* Ba1 Co8 P4 in #87: PBE formation energy from the elements -0.6 eV per atom
* Cs1 P2 Sc2 in #139: PBE calculated energy gap 0.0 eV